According to HSE06 hybrid DFT, the (11-20) surface plane of rhombohedral CuGePS (space group No. 160) (d_slab = 3.7 Å) has a calculated minimum vertical band gap of 2.117 eV. According to DFT (PBEsol), the (100) surface plane of tetragonal K2MgGeSe4 (space group No. 121) (d_slab = 11.9 Å) has a calculated minimum vertical band gap of 2.041 eV. At the HSE06 hybrid DFT level, Ga4Se3Te3 (space group Cm) shows a calculated minimum vertical band gap of 1.627 eV. According to HSE06@PBE, rhombohedral ordered GaSe0.5S0.5 (space group No. 160) has a calculated minimum vertical band gap of 2.071 eV. According to HSE06 hybrid DFT, the (110) surface plane of monoclinic Ba2Zr3O8 (space group No. 12) (d_slab = 11.5 Å) has a calculated minimum vertical band gap of 5.223 eV. At the HSE06 hybrid DFT level, the (100) surface of Cd2HgS2Te (space group I-4m2) (6.5 Å film) shows a calculated minimum vertical band gap of 1.619 eV. According to DFT (PBEsol), the (0001) surface plane of trigonal Cs2CeCl6 (space group No. 164) (d_slab = 6.0 Å) has a calculated minimum vertical band gap of 1.912 eV. At the HSE06 hybrid DFT level, the (11-20) surface plane of trigonal Cd3ZnS3Te (space group No. 156) (d_slab = 8.3 Å) shows a calculated minimum vertical band gap of 2.385 eV. According to HSE06 hybrid DFT, the (001) surface plane of monoclinic InHBr (space group No. 12) (d_slab = 13.4 Å) has a calculated minimum vertical band gap of 3.049 eV. At the r2SCAN meta-GGA level, hexagonal MgCuAs (space group No. 186) (remark: doubtful: the gap is so narrow that the bands may be crossed or inverted) shows a calculated minimum vertical band gap of 0.093 eV. At the N12-SX level, the (100) surface of BaMgAsF (space group P4/nmm) (6.5 Å film) shows a calculated minimum vertical band gap of 1.694 eV. According to r2SCAN meta-GGA, the (100) surface plane of tetragonal YOCl (space group No. 129) (d_slab = 5.8 Å) has a calculated minimum vertical band gap of 4.695 eV.